Calculated properties

PBE0-D3(BJ)//ωB97X-D3(BJ) gives gaseous BMe3(SMe2) (name: (dimethyl sulfide)trimethylboron) (remark: not checked against measurements; the ion is at best metastable; a dipole-bound anion wouldn't show in this basis) an adiabatic electron affinity (anion is a weakly bound complex of fragments) of -0.15 eV. ωB97M-V//ωB97X-D3(BJ) predicts that gaseous CoCp(C4H6) (name: (butadiene)(cyclopentadienyl)cobalt) (remark: not checked against measurements; the double hybrid and the other functionals disagree; a ground state's spin is unsure) has an adiabatic electron affinity including structural rearrangement of the anion of 0.29 eV. PBE0-D3(BJ)//ωB97X-D3(BJ) gives gaseous AgBr (name: silver monobromide) an adiabatic EA of 1.57 eV. r²SCAN-D4//ωB97X-D3(BJ) predicts that gaseous BH2(AsH3) (name: (arsine)dihydridoboron) (remark: not checked against measurements; the neutral has a lower form; this method's vertical and adiabatic electronic energies are in an impossible order, so at least one is poor) has an adiabatic electron affinity including structural rearrangement of the anion of 3.29 eV. B2GP-PLYP-D3(BJ)//ωB97X-D3(BJ) gives gaseous Ni(CO)2(NCMe) (name: (acetonitrile)dicarbonylnickel) (remark: not checked against measurements; the ion may have a lower form) an adiabatic EA of 0.16 eV. ωB97M-V//ωB97X-D3(BJ) predicts that gaseous Hf(NiPr2)(OMe)2 (name: (diisopropylamido)dimethoxohafnium) (remark: not checked against measurements) has an adiabatic EA of 0.25 eV. ωB97M-V//ωB97X-D3(BJ) gives gaseous Mg(SiMe3) (name: (trimethylsilyl)magnesium) (remark: not checked against measurements) an adiabatic EA of 0.96 eV. ωB97M-V//ωB97X-D3(BJ) predicts that gaseous La(NMe2)(OH) (name: (dimethylamido)(hydroxo)lanthanum) (remark: not checked against measurements) has an adiabatic EA of 0.61 eV. r²SCAN-D4//ωB97X-D3(BJ) gives gaseous InMe2(iPr-amd) (name: (N,N'-diisopropylacetamidinato)dimethylindium) (remark: not checked against measurements; the ion is at best metastable) an adiabatic electron affinity including structural rearrangement of the anion of -0.03 eV and a vertical detachment energy of the rearranged anion of 1.77 eV. ωB97M-V//ωB97X-D3(BJ) gives gaseous FeCpMe(CO)2 (name: dicarbonyl(cyclopentadienyl)(methyl)iron) (remark: not checked against measurements; the double hybrid and the other functionals disagree) an adiabatic EA of 0.22 eV. ωB97M-V//ωB97X-D3(BJ) gives gaseous BCl2(hmds) (name: (bis(trimethylsilyl)amino)dichloroborane) (remark: not checked against measurements; the ion is at best metastable; a dipole-bound anion wouldn't show in this basis) an adiabatic EA of -0.06 eV. PBE0-D3(BJ)//ωB97X-D3(BJ) gives gaseous MgH(NiPr2) (name: (diisopropylamido)hydridomagnesium) (remark: not checked against measurements; the ion is at best metastable) an adiabatic EA of 0.15 eV and an anion VDE of 0.94 eV. B2GP-PLYP-D3(BJ)//ωB97X-D3(BJ) predicts that gaseous FeCl(CO) (name: carbonylchloroiron) (remark: not checked against measurements; spin-contaminated; this method's vertical and adiabatic electronic energies are in an impossible order, so at least one is poor) has an adiabatic EA of 1.49 eV and an anion VDE of 1.15 eV. ωB97M-V//ωB97X-D3(BJ) gives gaseous Cr(CO)5 (name: pentacarbonylchromium) an adiabatic EA of 1.89 eV. ωB97M-V//ωB97X-D3(BJ) gives gaseous Cr(CO)5(CNMe) (name: pentacarbonyl(methyl isocyanide)chromium) (remark: not checked against measurements) an adiabatic electron affinity (anion is a weakly bound complex of fragments) of 0.44 eV and an anion VDE (anion is a weakly bound complex of fragments) of 2.62 eV. B2GP-PLYP-D3(BJ)//ωB97X-D3(BJ) predicts that gaseous SbH(NEtMe)2 (name: bis(ethylmethylamido)hydridoantimony) (remark: not checked against measurements; the ion is at best metastable) has an adiabatic EA of -0.01 eV and an anion VDE of 1.14 eV. ωB97M-V//ωB97X-D3(BJ) gives gaseous Mo(EtCp) (name: (ethylcyclopentadienyl)molybdenum) an adiabatic EA of 0.96 eV. CCSD(T)//ωB97X-D3(BJ) predicts that gaseous Cr(CO)2 (name: dicarbonylchromium) (remark: a ground state's spin is unsure) has an adiabatic EA of 0.77 eV. B2GP-PLYP-D3(BJ)//ωB97X-D3(BJ) gives gaseous Co(acac) (name: (acetylacetonato)cobalt) (remark: not checked against measurements; spin-contaminated; an electronic state is unsure; this method's vertical and adiabatic electronic energies are in an impossible order, so at least one is poor) an adiabatic EA of 0.61 eV. ωB97M-V//ωB97X-D3(BJ) predicts that gaseous MnEt(CO)3 (name: tricarbonyl(ethyl)manganese) (remark: not checked against measurements) has an adiabatic EA of 1.33 eV. ωB97M-V//ωB97X-D3(BJ) predicts that gaseous Hf(O)H2 (name: dihydridooxohafnium) has an adiabatic EA of 1.35 eV. r²SCAN-D4//ωB97X-D3(BJ) predicts that gaseous Mo(CO)5(PMe3) (name: pentacarbonyl(trimethylphosphine)molybdenum) (remark: not checked against measurements) has an adiabatic electron affinity (anion is a weakly bound complex of fragments) of 0.42 eV and an anion VDE (anion is a weakly bound complex of fragments) of 2.29 eV. r²SCAN-D4//ωB97X-D3(BJ) gives gaseous WFCl (name: chlorofluorotungsten) (remark: not checked against measurements; a ground state's spin is unsure; this method's vertical and adiabatic electronic energies are in an impossible order, so at least one is poor) an adiabatic EA of 1.65 eV and an anion VDE of 1.62 eV. r²SCAN-D4//ωB97X-D3(BJ) predicts that gaseous W(CO)4 (name: tetracarbonyltungsten) has an adiabatic EA of 2.16 eV.